Computed values

According to r²SCAN+U, triclinic Ag2ZnNiF6 (space group P-1) has an Ag 4d electron count per atom (filled states) of 10, a normalized first moment of the occupied Ag 4d projected density of states about the VBM of -0.42 eV, a Zn 3d electron count per atom (filled states) of 10, a normalized first moment of the occupied Zn 3d projected density of states about the VBM of -3.87 eV, a Ni 3d electron count per atom (filled states) of 8.1 and a normalized first moment of the occupied Ni 3d projected density of states about the VBM of -2.28 eV. According to r2SCAN, tetragonal Sc5InAl4 (space group P4/mmm) has an absorption cross section per particle volume (C_abs/V) for a small sphere immersed in water, 400 to 700 nm of 15 μm²/μm³ and an absorption cross section per particle volume (C_abs/V) for a small sphere immersed in water, 700 to 1350 nm of 3.3 μm²/μm³. According to HSE06, rhombohedral TlHoS2 (space group R-3m) (remark: 4f levels left out) has a calculated energy gap of 2.0 eV. At the r²SCAN shifted to the HSE06 gap level, monoclinic Ag4HgSi2S7 (space group Cc) shows a static refractive index n(0) of 2.47, a high-frequency dielectric constant of 6.12, an index of refraction at 589 nm of 2.67, a long-wavelength birefringence of 0.101, an optical anisotropy Δn (589 nm) of 0.143 and a direct absorption onset at α = 1 μm⁻¹ of 2.46 eV. According to r2SCAN, triclinic Cs4ZnGe2O7 (space group P-1) has a hole effective mass m_h* at 5° to the [011] axis of 3.7 m₀ and a hole mass 6° off the bc-plane normal of 32 m₀. According to r²SCAN+U+rVV10, rhombohedral Tl2AgCrI6 (space group R3) has an electric field gradient V_zz at Ag of 14.9 ×10²¹ V/m², an Ag quadrupolar asymmetry parameter η_Q of 0.00, an electric field gradient V_zz at Cr of -0.112 ×10²¹ V/m², a Cr quadrupolar asymmetry parameter η_Q of 0.00, an absolute value of the nuclear quadrupole coupling constant of chromium of 0.406 MHz and a position of the highest-frequency peak in the chromium NQR spectrum of 0.203 MHz. According to r²SCAN+rVV10, rhombohedral Na2TbInCl6 (space group R3) has a density of states effective mass for electrons of 4.6 m₀, an effective density of states at the conduction band edge at room temperature of 2.5e+20 cm^-3, a gap to the next-higher conduction band of 0.12 eV, a hole mass of 5.1 m₀, a hole DOS effective mass of 5.6 m₀ and a N_v at room temperature of 3.3e+20 cm^-3. At the r²SCAN+U level, orthorhombic Sr2Mn2O5 (space group Ima2) shows a formation energy relative to the convex hull of 50 meV per atom and a ρ_calc of 5.04 g/cc.